DFT results

formula & symmetry & theory & remark & density of states N(E) averaged over approximately E$_{F}$ ± 0.2 eV [states/eV per atom] & spin polarization near the Fermi level [%] & Hill-averaged shear modulus G$_{H}$ [GPa] & polycrystalline Young's modulus (Hill) [GPa] & elastic stiffness c11 [GPa] & elastic stiffness c12 [GPa] \\
\hline
tetragonal Mn$_{3}$FePd$_{4}$ & P4/mmm & rVV10 & not the ground state & 0.655 & -55.68 & 53.39 & 142.0 & 207.6 & 72.98 \\